Simulation summary

[PBEsol] Sc2AlC in P63/mmc: density = 3.11 g/cm³, energy above competing phases = 127 meV/atom, states at Fermi level = 0.55 per eV per atom
[r2SCAN] ZnGaPS in Pmn21, No. 31: density = 4.13 g/cm³, energy above competing phases = 15 meV/atom, cohesive energy = 3.40 eV/atom
[r2SCAN] Ni in Fm-3m: density = 9.27 g/cm³; vs expt.: density = 8906 kg/m³ (293 K, 99.9% pure)
[r2SCAN] La2Ga3 in Cmcm, No. 63: density = 6.31 g/cm³, energy above competing phases = -1 meV/atom, cohesive energy = 4.05 eV/atom, states at Fermi level = 0.47 per eV per atom